Computed values

We ran r²SCAN on HSE06 geometries on the point defect K(Ga) in wurtzite gallium(III) nitride (charge 0, spin 1, about Cs symmetry, nucleus: Ga with 4 N at 1.92 to 1.94 Å, 1.94 Å from the atom with the most spin, mean of 2 alike) (remark: the isotropic part lacks core polarization; in a test radical the isotropic part was over 25% off the all-electron value) and found that its gallium-69 contact hyperfine constant is -44.3 MHz and its ⁶⁹Ga anisotropic hyperfine parameter b (A∥ = a + 2b) is -0.94 MHz.
When Ga on As's site next to Zn on Ga's site in zinc-blende GaAs (F-43m) (charge 0, spin 1/2, about Cs symmetry, nucleus: Ga with 3 Ga at 2.40 to 2.50 Å, part of the defect and with the most spin) is calculated with r²SCAN on HSE06 geometries (remark: probably depends on the cell's size; the isotropic part lacks core polarization; in a test radical the isotropic part was over 25% off the all-electron value), the gallium-69 contact hyperfine constant is -149 MHz and the ⁶⁹Ga anisotropic hyperfine parameter b (A∥ = a + 2b) is 75.9 MHz.